First-principles data

Within r2SCAN+U, the thallium iron protactinium oxide Tl3Fe2PaO6 (space group P-3m1) is found to have a magnetic moment of 0.00 μB/atom.